DFT results

At the DFT-PBEsol level, the RbMgCrF6 (11-20) surface (P312) (10.5 Å thick film) shows a surface energy of 0.64 J/m2.
According to DFT-r2SCAN, the (010) surface of Pb6S2SeTe3 (C2/m) (6.6 Å film) has a surface energy of 0.54 J/m2.
According to DFT-PBEsol, the SrPd5Bi2 (001) surface (Immm) (5.7 Å thick film) has a surface energy of 1.05 J/m2.
At the DFT-r2SCAN level, the (101) surface of Cd2GeSe4 (I-42m) (21.0 Å film) shows a surface energy of 0.27 J/m2.
At the N12 level, the Ti8Si (100) surface (I4/mmm) (12.9 Å thick film) (remark: doubtful: it includes the strain energy of another functional's geometry) shows a surface energy of 2.24 J/m2.
According to DFT-HSE06, the (11-20) surface of YCuSi (P-6m2) (4.1 Å film) (remark: doubtful: it includes the strain energy of another functional's geometry) has a surface energy of 1.49 J/m2.
At the MACE-MPA-0+D3(BJ) (machine-learned potential) level, the InGaAl2O6 (100) surface (C2/c) (8.0 Å thick film) shows a surface energy of 0.54 J/m2.
According to SevenNet-0 (machine-learned potential), the EuCrO4 (100) surface (I41/amd) (3.6 Å thick film) has a surface energy of 0.34 J/m2.
At the DFT-r2SCAN level, the (100) surface of TiSi (Cmmm) (5.4 Å film) shows a surface energy of 1.65 J/m2.
At the DFT-PBEsol level, the Ca2Pt2Cd (010) surface (Immm) (5.8 Å thick film) shows a surface energy of 1.15 J/m2.
According to DFT (LDA), the GaAlAsSb (100) surface (Pmm2) (10.5 Å thick film) (remark: doubtful: it includes the strain energy of another functional's geometry) has a surface energy of 0.73 J/m2.
At the DFT-HSE06 level, the Sc2Ru3Al (100) surface (Cmmm) (4.3 Å thick film) (remark: doubtful: it includes the strain energy of another functional's geometry) shows a surface energy of 2.21 J/m2.
At the DFT-PBEsol level, the (100) surface of Cd3SSeTe (Imm2) (6.5 Å film) shows a surface energy of 0.35 J/m2.
According to DFT-PBEsol, the Sr2Rh3Sb4 (001) surface (Fmmm) (6.6 Å thick film) has a surface energy of 0.38 J/m2.
At the DFT-r2SCAN level, the Co8Al (101) surface (I4/mmm) (9.4 Å thick film) shows a surface energy of 2.63 J/m2.
At the PET-MAD-S 1.6 (machine-learned potential) level, the Sr2IrN2 (001) surface (I4/mmm) (18.6 Å thick film) shows a surface energy of 0.69 J/m2.
According to DFT-r2SCAN, the AgCu5Zn4 (101) surface (P4/mmm) (11.4 Å thick film) has a surface energy of 1.53 J/m2.
According to DFT-HSE06, the (001) surface of NbRh (Pmma) (4.8 Å film) (remark: doubtful: it includes the strain energy of another functional's geometry) has a surface energy of 2.18 J/m2.
According to PET-OMAD-S (machine-learned potential), the (11-20) surface of Al3B2As5 (R3m) (3.7 Å film) has a surface energy of 0.51 J/m2.
According to DFT-PBEsol, the Ru2CoNi2Al5 (110) surface (P4mm) (8.3 Å thick film) has a surface energy of 2.20 J/m2.
At the r²SCAN+SOC level, the Ti5Se4 (001) surface (I4/m) (3.4 Å thick film) (remark: doubtful: it includes the strain energy of another functional's geometry) shows a surface energy of 1.18 J/m2.
At the PBEsol+D3(BJ) level, the RbBaBr3 (100) surface (Pmmn) (4.9 Å thick film) shows a surface energy of 0.41 J/m2.
At the PET-OMAD-S+D3(BJ) (machine-learned potential) level, the (110) surface of Ba2CaTeO6 (Fm-3m) (5.9 Å film) shows a surface energy of 1.42 J/m2.
According to r²SCAN+D3(BJ), the (001) surface of CaPd4P2 (P42/mnm) (9.2 Å film) has a surface energy of 1.67 J/m2.